Calculated properties

thermal ALD of Ti5Si3 on Si/Ti-terminated Ti5Si3(0001) from TiCl4, then SiH4, doses: 10 Pa for 2 s then 100 Pa for 10 s, with 5 s purges / a mean-field microkinetic model on optB88-vdW//rev-vdW-DF2 (worse than guessing on published processes) (remark: this model missed its lab check; some by-products' volatility is assumed; no growth of Ti5Si3, with solid TiH2 favoured; that may be false, as this functional puts deposition too far uphill) / net Si growth per cycle (100 °C): 0.00 atoms/nm² / net Ti growth per cycle (100 °C): 0.00 atoms/nm²
thermal ALD of ZrSi2 on Si-terminated ZrSi2(021) (axes c < a < b) from Zr(CH3)2Cp2, then SiH3CH3, doses: 10 Pa for 2 s then 100 Pa for 10 s, with 5 s purges / a mean-field microkinetic model on RPBE//rev-vdW-DF2 (worse than guessing on published processes) (remark: this model missed its lab check; the model has no sink for the precursor's carbon, so any that stays limits growth; no growth of ZrSi2, with solid C favoured; that may be false, as this functional puts deposition too far uphill) / net Si growth per cycle (400 °C): 0.00 atoms/nm² / net Zr growth per cycle (400 °C): 0.00 atoms/nm²
thermal ALD of TiSi2 on Si/Ti-terminated C54-TiSi2(131) (axes a < b < c) from Ti(C6H6)2, then Si2Cl6, then H2, doses: 10 Pa for 2 s then 100 Pa for 10 s then 100 Pa for 10 s, with 5 s purges / a mean-field microkinetic model on optB88-vdW//rev-vdW-DF2 (worse than guessing on published processes) (remark: this model missed its lab check; the model has no sink for the precursor's carbon, so any that stays limits growth; no growth of TiSi2, with solid SiC favoured; that may be false, as this functional puts deposition too far uphill) / net Si growth per cycle (200 °C): 0.0065 atoms/nm² / net Ti growth per cycle (200 °C): 0.013 atoms/nm²
thermal ALD of TiSi on Si-terminated TiSi(210) (axes b < c < a) from Ti(CH3)2Cp2, then SiH2Cl2, doses: 10 Pa for 2 s then 100 Pa for 10 s, with 5 s purges / a mean-field microkinetic model on optB88-vdW//rev-vdW-DF2 (worse than guessing on published processes) (remark: this model missed its lab check; growth from the precursor alone may be false; the model has no sink for the precursor's carbon, so any that stays limits growth; some by-products' volatility is assumed; no growth of TiSi, with solid SiC favoured; that may be false, as this functional puts deposition too far uphill; the cycles swing, perhaps falsely, and their mean is taken) / net Si growth per cycle (400 °C): 0.066 atoms/nm² / net Ti growth per cycle (400 °C): 0.033 atoms/nm²